Simulation summary

[PET-OMat-S (machine-learned potential)] RbNaClI [P4mm], (110) surface, 9.7 Å film: surface energy = 0.1 J/m²